the gas-phase dissociation Se(vinyl)Cl → Se(vinyl) + Cl by CCSD(T)//ωB97X-D3(BJ) (remark: not checked against measurements) => bond dissociation energy at 0 K 2.51 eV